Calculated properties

A-type La2O3, Sb replacing La (Sb_{La}), spin-polarized, total moment 0 μB at charge state +2 and 1 μB at charge state +1, not the lowest-energy structure but a metastable one at charge state +1 / r2SCAN (remark: one charge is never the lowest (negative U); from an extrapolated curve; such values missed their lab check) / E_rel (q = +1, from the q = +2 geometry): 1.56 eV